When Os incorporated on the Si sublattice (Os(Si)) in α-quartz SiO₂ (P3₂21) (defect charge -1, electron spin 3/2, point symmetry ~C2) is calculated with DD-PBE0 on HSE06 geometries, the combined contribution of all oxygen atoms to the net spin magnetisation is 0.65 electrons, the combined contribution of all osmium atoms to the net spin magnetisation is 2.34 electrons and the combined contribution of all silicon atoms to the net spin magnetisation is 0.01 electrons.

When Sb incorporated on the Y sublattice (Sb(Y)) in cubic Y₂O₃ (Ia3̄) (q = -3, S = 1/2, 6-fold coordinated Y site with a mean O–Y distance of 2.28 Å, approximate C2 symmetry) is calculated with DD-PBE0 on HSE06 geometries (remark: this charge is never the stable one), the combined contribution of all oxygen atoms to the net spin magnetisation is 0.37 electrons, the combined contribution of all antimony atoms to the net spin magnetisation is 0.51 electrons and the combined contribution of all yttrium atoms to the net spin magnetisation is 0.12 electrons.

We ran DD-PBE0 on HSE06 geometries on Rh incorporated on the Zr sublattice (Rh(Zr)) in monoclinic ZrO₂ (defect charge 0, electron spin 1/2, point symmetry ~C1) and found that its combined contribution of all oxygen atoms to the net spin magnetisation is 0.30 electrons, its combined contribution of all rhodium atoms to the net spin magnetisation is 0.69 electrons and its combined contribution of all zirconium atoms to the net spin magnetisation is 0.01 electrons.